{"compound": "MgCaBaSb₂", "space_group": "Cmc2₁", "method": "r²SCAN+rVV10 shifted to the HSE06 gap", "refractive index n along [100] at λ = 589 nm": 4.20, "RI at 589 nm (along b)": 4.29, "RI at 589 nm (along c)": 3.74}
{"compound": "Cs2CuPuBr6", "space_group": "C2/m", "method": "r²SCAN+rVV10 shifted to the HSE06 gap", "principal refractive index at 589 nm (axis close to the bc-plane normal)": 1.81, "RI at 589 nm (along b)": 1.82, "589 nm refractive index for polarization 6° off the c-axis": 1.89}
{"compound": "OsTl₂Cl₆", "space_group": "C2/m", "method": "r²SCAN+rVV10 shifted to the HSE06 gap", "refractive index approximately perpendicular to (001) at a wavelength of 589 nm": 1.87, "index of refraction at 30° to the a-axis for a wavelength of 589 nm": 2.27, "refractive index at 589 nm in a direction 30° from the b axis": 2.43}
{"compound": "UCr₃Na₄O₁₄", "space_group": "P1̄", "method": "r²SCAN shifted to the HSE06 gap", "index of refraction at 37° to the a-axis for a wavelength of 589 nm": 2.00, "refractive index at 589 nm in a direction 52° from the b axis": 2.03, "589 nm refractive index for polarization 52° off the c-axis": 2.04}
{"compound": "Pb₄SeBr₆", "space_group": "Imm2", "method": "r²SCAN shifted to the HSE06 gap + spin-orbit coupling", "refractive index n along [100] at λ = 589 nm": 2.93, "RI at 589 nm (along b)": 2.84, "RI at 589 nm (along c)": 2.88}
{"compound": "Tm₂DyRb₃Te₆", "space_group": "C2/m", "method": "r²SCAN+rVV10 shifted to the HSE06 gap", "refractive index at 589 nm normal to the ab plane": 2.56, "refractive index n along [100] at λ = 589 nm": 2.81, "RI at 589 nm (along b)": 2.81}
{"compound": "NO₂IrF₆", "space_group": "Cmmm", "method": "r²SCAN+rVV10 shifted to the HSE06 gap", "refractive index n along [100] at λ = 589 nm": 1.76, "RI at 589 nm (along b)": 2.07, "RI at 589 nm (along c)": 1.79}
{"compound": "C₉H₁₆O₄", "space_group": "P1̄", "method": "r²SCAN+rVV10 shifted to the HSE06 gap", "index of refraction at 47° to the a-axis for a wavelength of 589 nm": 1.55, "refractive index at 589 nm in a direction 47° from the b axis": 1.61, "589 nm refractive index for polarization 37° off the c-axis": 1.64}
{"compound": "BiNa₂AsTe₄", "space_group": "P2/m", "method": "r²SCAN shifted to the HSE06 gap + spin-orbit coupling", "refractive index approximately perpendicular to (001) at a wavelength of 589 nm": 4.76, "RI at 589 nm (along b)": 5.30, "index of refraction at 8° to the a-axis for a wavelength of 589 nm": 5.44}
{"compound": "MnY₂O₂Se₂", "space_group": "P4̄m2", "method": "r²SCAN shifted to the HSE06 gap", "index of refraction at 589 nm for light polarized perpendicular to the c-axis": 2.55, "RI at 589 nm (along c)": 2.42}
{"compound": "GaNaTeS", "space_group": "I2₁2₁2₁", "method": "r²SCAN+rVV10 shifted to the HSE06 gap", "refractive index n along [100] at λ = 589 nm": 2.54, "RI at 589 nm (along b)": 2.54, "RI at 589 nm (along c)": 2.49}
{"compound": "Fr2TaAt6", "space_group": "I4/mmm", "method": "r²SCAN+rVV10 shifted to the HSE06 gap", "index of refraction at 589 nm for light polarized perpendicular to the c-axis": 2.63, "RI at 589 nm (along c)": 3.04}
{"compound": "TiRbSbO₄", "space_group": "P2₁/m", "method": "r²SCAN shifted to the HSE06 gap", "index of refraction at 12° to the a-axis for a wavelength of 589 nm": 1.88, "RI at 589 nm (along b)": 1.96, "589 nm refractive index for polarization 11° off the c-axis": 2.02}
{"compound": "Li₃PoO₄H", "space_group": "P2₁/m", "method": "r²SCAN shifted to the HSE06 gap + spin-orbit coupling", "refractive index approximately perpendicular to (001) at a wavelength of 589 nm": 1.87, "RI at 589 nm (along b)": 1.96, "index of refraction at 5° to the a-axis for a wavelength of 589 nm": 1.96}
{"compound": "Be₂LiNa₂F₇", "space_group": "P4̄2₁m", "method": "r²SCAN shifted to the HSE06 gap", "index of refraction at 589 nm for light polarized perpendicular to the c-axis": 1.33, "RI at 589 nm (along c)": 1.32}
{"compound": "NaAgBr4", "space_group": "P21/c", "method": "r²SCAN+rVV10 shifted to the HSE06 gap", "refractive index at 589 nm normal to the ab plane": 3.11, "RI at 589 nm (along b)": 2.05, "refractive index n along [100] at λ = 589 nm": 2.27}
{"compound": "Al₂ZnSe₄", "space_group": "I4̄2m", "method": "r²SCAN shifted to the HSE06 gap", "index of refraction at 589 nm for light polarized perpendicular to the c-axis": 2.50, "RI at 589 nm (along c)": 2.52}
{"compound": "Gd₃O₄Cl", "space_group": "Cmcm", "method": "r²SCAN shifted to the HSE06 gap", "refractive index n along [100] at λ = 589 nm": 1.95, "RI at 589 nm (along b)": 1.94, "RI at 589 nm (along c)": 1.96}
{"compound": "NbRbS₆", "space_group": "Cc", "method": "r²SCAN+rVV10 shifted to the HSE06 gap", "index of refraction at 12° to the a-axis for a wavelength of 589 nm": 2.52, "RI at 589 nm (along b)": 2.58, "589 nm refractive index for polarization 12° off the c-axis": 2.76}
{"compound": "RbOCN", "space_group": "Ima2", "method": "r²SCAN shifted to the HSE06 gap", "refractive index n along [100] at λ = 589 nm": 1.47, "RI at 589 nm (along b)": 1.65, "RI at 589 nm (along c)": 1.66}
{"compound": "ZnMgLi₂As₂", "space_group": "P4̄m2", "method": "r²SCAN shifted to the HSE06 gap", "index of refraction at 589 nm for light polarized perpendicular to the c-axis": 3.31, "RI at 589 nm (along c)": 3.30}
{"compound": "KCsPH", "space_group": "P3m1", "method": "r²SCAN+rVV10 shifted to the HSE06 gap", "index of refraction at 589 nm for light polarized perpendicular to the c-axis": 2.39, "RI at 589 nm (along c)": 2.18}
{"compound": "C₁₀H₁₆O₅", "space_group": "P2₁", "method": "r²SCAN+rVV10 shifted to the HSE06 gap", "589 nm refractive index for polarization 20° off the c-axis": 1.60, "index of refraction at 21° to the a-axis for a wavelength of 589 nm": 1.66, "RI at 589 nm (along b)": 1.66}
{"compound": "InZnYTe₃", "space_group": "P2₁/m", "method": "r²SCAN+rVV10 shifted to the HSE06 gap", "589 nm refractive index for polarization 27° off the c-axis": 3.58, "RI at 589 nm (along b)": 3.65, "index of refraction at 43° to the a-axis for a wavelength of 589 nm": 3.66}
{"compound": "C₁₀H₁₂ClNO₃S", "space_group": "P1̄", "method": "r²SCAN+rVV10 shifted to the HSE06 gap", "refractive index at 589 nm in a direction 39° from the b axis": 1.58, "index of refraction at 18° to the a-axis for a wavelength of 589 nm": 1.75, "refractive index at 589 nm in a direction 57° from the b axis": 1.86}
{"compound": "LiEr2(SO4)2F3", "space_group": "Pbcn", "method": "r²SCAN shifted to the HSE06 gap", "refractive index n along [100] at λ = 589 nm": 1.64, "RI at 589 nm (along b)": 1.64, "RI at 589 nm (along c)": 1.63}
{"compound": "Sr₃OSe₂", "space_group": "C2/c", "method": "r²SCAN+rVV10 shifted to the HSE06 gap", "RI at 589 nm (along b)": 2.17, "index of refraction at 17° to the a-axis for a wavelength of 589 nm": 2.19, "589 nm refractive index for polarization 21° off the c-axis": 2.21}
{"compound": "SnNa₂Cs₃P₃", "space_group": "Cmce", "method": "r²SCAN+rVV10 shifted to the HSE06 gap", "refractive index n along [100] at λ = 589 nm": 3.12, "RI at 589 nm (along b)": 3.09, "RI at 589 nm (along c)": 2.84}
{"compound": "CrSeI", "space_group": "Cmcm", "method": "r²SCAN+rVV10 shifted to the HSE06 gap", "refractive index n along [100] at λ = 589 nm": 3.45, "RI at 589 nm (along b)": 3.09, "RI at 589 nm (along c)": 2.59}
{"compound": "LiNH₂SO₃", "space_group": "Pca2₁", "method": "r²SCAN shifted to the HSE06 gap", "refractive index n along [100] at λ = 589 nm": 1.54, "RI at 589 nm (along b)": 1.55, "RI at 589 nm (along c)": 1.54, "measured": "LiNH2SO3 (phase not stated): refractive index 1.507 (at 589 nm, middle principal value)"}
{"compound": "UNaI₆", "space_group": "C2", "method": "r²SCAN+U shifted to the HSE06 gap", "index of refraction at 41° to the a-axis for a wavelength of 589 nm": 2.01, "RI at 589 nm (along b)": 2.20, "589 nm refractive index for polarization 21° off the c-axis": 2.42}
{"compound": "WNaKBr₆", "space_group": "P3̄1c", "method": "r²SCAN+U+rVV10 shifted to the HSE06 gap", "index of refraction at 589 nm for light polarized perpendicular to the c-axis": 2.11, "RI at 589 nm (along c)": 1.97}